Calculated properties

Formula & Space group & Theory & Energy of formation [eV/atom] \\
\hline
GaCsTe2 & C2/c & GGA-PBEsol & -0.70 \\